{"formula": "rhombohedral Lu₂TeS", "sg": "R3m, No. 160", "xc": "DFT-PBEsol", "elastic stiffness coefficient c44 [GPa]": 76.24, "isotropic Poisson ratio (VRH)": 0.249, "isotropic aggregate VP [km/s]": 4.113, "transverse elastic wave velocity in the polycrystal [km/s]": 2.378, "θD from elastic constants [K]": 279.9}